Simulation summary

| formula | symmetry | functional | remark | incompressibility [GPa] |
|---|---|---|---|---|
| In2PbCl6 | R3 | GGA-PBEsol | - | 9 |
| Cd4Mg2Se5Te | Cm | GGA-PBEsol | - | 48 |
| BaTa2As2O11 | R-3m | MACE-MPA-0 (machine-learned potential) | - | 72 |
| Sr2Cu2SSeF2 | P4mm | GGA-PBEsol | - | 71 |
| AuScS2 | R-3m | GGA-PBEsol | - | 70 |
| V2Pd5Pt | I4/mmm | HSE | not the ground state | 169 |
| Ta2WZrSe8 | P3m1 | rVV10 | - | 45 |
| InAlS2 | Cm | r2SCAN+rVV10 | - | 28 |
| IrGe2 | Pnnm | GGA-PBEsol | - | 154 |
| Zr4CdGa | I422 | GGA-PBEsol | - | 109 |
| In2Ga2BAs5 | I-4m2 | LDA | - | 74 |
| VCo3Se4 | P-43m | LDA | - | 65 |